Calculated properties

crystal  space group  case  functional  remark  result
monoclinic ZrO2  P21/c  Al on Zr's site next to interstitial F, charge -1, spin 1/2, about C1 symmetry, nucleus: Zr with 7 O at 2.09 to 2.29 Å and 1 F at 2.15 Å, 2.21 Å from the atom with the most spin  HSE06  this charge is never the stable one; the isotropic part lacks core polarization  axial hyperfine parameter b of ⁹¹Zr (defined by A∥ = a + 2b) 0.78 MHz
reaction Rh(acac)(cod)* → Rh(cyclo[CH2CH2CHCHCH2CHCHCH])(acac)* + H* on Rh(211) precovered with 7.9 O per nm²  -  1.78 nm² cell, acac: acetylacetonate, cod: 1,5-cyclooctadiene  harmonic transition-state theory on rev-vdW-DF2  this method missed its lab check on clean surfaces' barriers; the barrier may be too high, as the path starts above the reactants' lowest state; the surface itself rearranges; any barrier to entering the layer is left out; may be too fast, as any rise to the separated fragments isn't counted  log10 of the reactive sticking probability at 300 °C, assuming no blocking by the layer -1.8
the reaction Si2H6* → SiH3SiH2* + H* on Si-terminated PtSi(011) (axes b < a < c) precovered with 15.8 Si per nm²  -  1.58 nm² cell  optB88-vdW//rev-vdW-DF2  not checked against measurements; the surface itself rearranges; the layer rearranges into a lower form than its reference; an adsorbed state may be short-lived; the search may have missed a lower arrangement of the layer  energy change of the surface reaction, each species adsorbed on its own -1.55 eV
2L CaI2 with parallel AbC BcA stacking  -  sites lettered from the bottom, anions in capitals  r2SCAN+rVV10  not checked against measurements  absolute Γ-point VBM position (referenced to the vacuum above) -7.001 eV; VBM weight on layer 1 from the bottom 50 %; VBM weight on layer 2 from the bottom 50 %; M-point conduction-band minimum (CBM) measured from the upper-surface vacuum level -2.803 eV; fraction of the CBM state localized on layer 1 from the bottom 50 %; fraction of the CBM state localized on layer 2 from the bottom 50 %
perovskite BaTiO3 with 4 K at Ba sites and 4 Nb at Ti sites among 8 formula units  -  one quasi-random cell, stress-free, space group Cc, pseudocubic axes a ≤ b ≤ c, single domain at 0 K and fixed strain  r2SCAN+rVV10 with PBEsol's Born charges and ε∞  this method missed its lab check; the cell is polar, so this may be a frozen ferroelectric's response  large-signal ε_r (E ∥ c, ±1 MV/cm) 110; induced polarization at 1 MV/cm in the stiffer direction along the c axis 9.09 μC cm⁻²; energy storage density at 1 MV/cm in the stiffer direction along the c axis 3.80 J/cm³; P_ind (1 MV/cm, c axis, softer polarity) 10.16 μC cm⁻²; energy stored per unit volume at 1 MV/cm with the field along c in the more easily polarised sense 3.63 J/cm³
SiH3CH3(a) → SiH2CH3(a) + H(a) on Si-terminated t-WSi2(112) predosed to a coverage of 18.5 W atoms/nm²  -  1.24 nm² cell  harmonic transition-state theory on RPBE//rev-vdW-DF2  an adsorbed state may be short-lived; the barrier may be far too high, as the path may not begin at the reactant's lowest pose; the layer is metastable; the barrier may be far too high, as the top wasn't joined to the reactant; no saddle, as the path falls straight to the products  lg(k_rev/s⁻¹) at 300 °C, site-normalised, unit coverages -1.8
HfO2/SiO2 on Si0.75Ge0.25(001) strained to Si  -  Si atom (bonded to 1 H at 1.47 Å, 2 Si at 2.31 to 2.33 Å and 1 Ge at 2.39 Å; bonded to the added H; 1.5 Å into the Si0.75Ge0.25 from the Si0.75Ge0.25/SiO2 interface at the channel's upper face) at a Si vacancy with added 4 H (charge 0; 3.0 Å into the Si0.75Ge0.25 from the Si0.75Ge0.25/SiO2 interface at the channel's upper face) in a stack  HSE06 ΔSCF  atoms' shifts narrowly missed their lab check; one small model of the interface; the alloy is an ordered stand-in; the frozen core made Si's shifts 12% too large in test molecules  Si 2p core-level shift (CLS) from the mean binding energy inside the Si0.75Ge0.25 in the absence of the defect -0.12 eV
hydrogen-occupied oxygen vacancy (one H) in a-Ga-Sn-Zn-O, metal atomic ratio Ga:Sn:Zn = 1:2:4  -  charge 0, with H bonded to Zn at 1.71 Å, Zn at 1.72 Å, and 2.67 Å from the nearest O  r²SCAN  a learned potential made the glass  Bader charge of the hydrogen atom -0.44 e
gaseous CuCl(py)  -  name: chloro(pyridine)copper  G0W0@ωB97X-D3(BJ)//ωB97X-D3(BJ)  not checked against measurements  E_B of occupied level 1 (numbered from the HOMO, degenerate levels grouped) 8.5 eV; E_B of occupied level 2 (numbered from the HOMO, degenerate levels grouped) 8.7 eV; E_B of occupied level 3 (numbered from the HOMO, degenerate levels grouped) 9.5 eV; E_B of occupied level 4 (numbered from the HOMO, degenerate levels grouped) 10.1 eV; E_B of occupied level 5 (numbered from the HOMO, degenerate levels grouped) 10.2 eV; E_B of occupied level 6 (numbered from the HOMO, degenerate levels grouped) 10.7 eV
antipolar orthorhombic (Pbca) Hf0.75Zr0.25O2 with Mg on 6.25% of the cation sites and compensating vacancies on 3.12% of the O sites  -  stress-free, one quasi-random Hf23Zr7Mg2O62 cell  r2SCAN+rVV10  -  effective coordination number (ECN) of O 3.4; mean bond length of oxygen atoms 2.129 Å
diffusion of the interstitial N along the Σ9 (221)[1-10] symmetric tilt grain boundary in CsCl-type NiAl  -  -  RPBE  not checked against measurements  segregation energy relative to the same defect in bulk NiAl (negative = favourable) -1.21 eV
trigonal W2C (tungsten carbide)  P-31m  Sn incorporated on the W sublattice (SnW)  r²SCAN  not checked against measurements  defect formation energy of dissolved Sn, chemical potentials fixed by bulk Sn and bulk W 3.34 eV
clean anatase TiO2(101) surface  -  O atom (bonded to H and C, and to Ti of the surface; donating an H bond to O) of intact adsorbed acetylacetone (enol), coverage 0.86 per nm²  PBEsol ΔSCF on r2SCAN+rVV10 geometries  not checked against measurements  O 1s XPS chemical shift vs. O bonded to H and C in gaseous acetylacetone 0.48 eV
elementary step MoO2Br2* → MoO2Br* + Br* on tetragonal MoSi2(112) (Si termination) with CH3 pre-adsorbed at 6.5 per nm²  -  1.24 nm² cell  optB88-vdW//rev-vdW-DF2  the same calculation in rev-vdW-DF2 missed its lab check on clean surfaces' barriers; the surface itself rearranges; the layer rearranges into a higher form than its reference, and a lower one may exist; it may split as it lands; the layer has a lower arrangement that the search missed; the saddle has no imaginary mode on a rigid slab; may include a further rebuilding of the surface  energy barrier for the surface reaction from the adsorbed initial state 0.38 eV
amorphous indium zinc oxide with an atomic In:Zn ratio of 1:1  -  In atom (bonded to 5 O at 2.08 to 2.27 Å), defect-free, quenched sample 6  LAK on r2SCAN geometries  such values missed their lab check, which had only other elements; a learned potential made the glass  quadrupole coupling constant C_Q of ¹¹⁵In -158 MHz
gaseous Co(CO)(NO)(NCMe)⁻  -  doublet, rearranged, anion of: (acetonitrile)(carbonyl)(nitrosyl)cobalt  ωB97X-D3(BJ)  -  Co Hirshfeld charge 0.02 e; Hirshfeld spin population ρ_spin(Co) -1.01
O-terminated TiN(111) (O in all next-layer N positions) with H on one O in three  -  reaction O-H* + WF6 → O-WF5* + HF (first ligand exchange), 0.93 nm² cell  r2SCAN+rVV10  -  zero-point energy correction to the activation energy from the adsorbed state -0.02 eV; ΔE_ZPE of the TS with respect to the separated reactants -0.04 eV; ΔZPE_ads before reaction -0.02 eV; difference in zero-point energy between the separated products and the separated reactants (products minus reactants) -0.14 eV
V_O–F complex near the a-HfO2/a-SiO2 interface, model 2  -  1.0 Å into the amorphous HfO2 from interface 1  r²SCAN  one site in one model; not checked against measurements  E_b(F) referenced to F interstitial 6.0 Å inside a-HfO2, bound > 0, E_F = E_C of a-HfO2 -0.61 eV
polar Pca2₁ ZrO2 with cation-site fractions of 12.5% La and 6.25% W  -  stress-free, one quasi-random Zr26La4W2O64 cell  PBEsol  not checked against measurements  a lattice parameter 5.330 Å; b 5.129 Å; c-axis length 5.145 Å
cubic GaP  -  Cd–vacancy defect pair (CdGa–VP), charge +1, spin 1/2, about Cs symmetry, nucleus: P with 4 Ga at 2.36 to 2.37 Å, 5.8 Å from the atom with the most spin, mean of 2 alike  DD-PBE0 on HSE06 geometries  this charge is never the stable one  ∫(ρ↑ − ρ↓) dV over the atom's Voronoi cell 0.005 electrons
Si-H bond breaking by aqueous OH⁻ etchant on silicon (Si(SiH3)3-H cluster model)  -  1 further explicit water, etchant at 1 mol/L, associative path  LC-ωPBE-D3(BJ)/SMD//B3LYP-D4  this method missed its lab check; the change with temperature is unreliable; with so few waters the barrier may be far off  log₁₀(k_TST/s⁻¹) per bond (80 °C, [etchant] = 1 M) 3.1
amorphous gallium zinc oxide with an atomic Ga:Zn ratio of 1:2  -  O atom (bonded to 1 Ga and 2 Zn; 2.86 Å from the defect) at an O vacancy (charge 0; the missing O was bonded to 1 Ga and 3 Zn; nearest metals Ga at 1.4 Å, Zn at 1.6 Å, Zn at 2.2 Å, Zn at 2.3 Å and Zn at 3.2 Å)  r²SCAN  such values missed their lab check; a learned potential made the glass  oxygen-17 quadrupolar coupling C_Q 3.23 MHz; asymmetry parameter η of the electric field gradient tensor 0.41
wurtzite BeO  P6_3mc  Sb hopping between interstitial positions, path: the lowest for long-range travel within one plane, charge -1  HSE06  a rival form or path lies close; not checked against measurements  pressure derivative of the migration barrier, dE_m/dP 1.7 Å3; biaxial strain sensitivity of the activation energy for migration, (001) plane, tension positive 144 meV/%; minimum strain derivative of the migration barrier over orientations, uniaxial stress along [100] (tensile strain positive) 2 meV/%; upper limit over orientations of the slope of hopping barrier versus tensile strain, uniaxial loading along [100] 111 meV/%
Cu(111) (clean surface)  -  Cl atom (bonded to W, and to 2 Cu of the surface; one of 2 alike) of intact adsorbed WCl5, coverage 1.14 per nm²  r2SCAN on r2SCAN+rVV10 geometries  may be in another magnetic state  net Bader charge of the chlorine atom in the ground state -0.55 e; Bader charge on Cl in the core-hole state, including the charge of the hole -0.03 e; extra electrons in the adsorbate's Bader volumes with the core hole relative to the ground state (overestimate of charge transfer) 0.76